Simulation summary

Mg2MnCu3Bi3 (space group Imm2, orthorhombic) was studied in r²SCAN, where its volume equals 21 Å³/atom.

Within Slack's formula on r2SCAN's elastic constants, K6NaGeVO8 (space group P21, monoclinic) is found to have a lattice thermal conductivity at 300 K by Slack's formula of 0.6 W/(m K).

LiScF4 (space group I41/a, tetragonal) was studied in HSE, where its calculated least direct gap equals 8.88 eV.

Ti4Ir3 (space group C2/m, monoclinic) was studied in GGA-PBEsol, where its bulk modulus equals 217 GPa.

Within r²SCAN, the (221) surface of Fe3Ni (space group P4/mmm, tetragonal) is found to have a work function of 4.2 eV.

Si3As4O12 (space group P1) was studied in r2SCAN+rVV10, where its bulk modulus equals 31 GPa.

In7GaP8 (space group F-43m) was studied in r2SCAN+rVV10, where its density equals 4.70 g/cm³, its energy above competing phases equals 14 meV/atom and its cohesive energy equals 3.48 eV/atom.

Mo2MnFeB3 (space group Cmcm, orthorhombic) was studied in r²SCAN, where its formation energy equals -0.4 eV/atom.